At the r2SCAN+rVV10 level, Ni5V2O8F4 (space group No. 12) shows a formation energy of -2.08 eV per atom.
At the r2SCAN+U level, CsMn3O4 (space group P-62c) shows a formation energy of -1.79 eV per atom.
According to DFT-r2SCAN, Re2NiOs (space group Ama2) has a formation energy of -0.06 eV per atom.
At the DFT-PBE level, CsReF8 (cesium octafluororhenate(VII)) (space group No. 89) shows a formation energy of -2.29 eV per atom.
At the r2SCAN+rVV10 level, Sr2CaAsN (space group No. 74) shows a formation energy of -1.19 eV per atom.
At the r2SCAN+rVV10 level, K2(H2SO4)(HSO4)2 (space group No. 43) shows a formation energy of -1.53 eV per atom.
At the DFT-HSE06 level, AgBiOS (space group No. 31) shows a formation energy of -0.61 eV per atom.
At the DFT-r2SCAN level, Mn3IrC (space group Pm-3m) shows a formation energy of -0.16 eV per atom.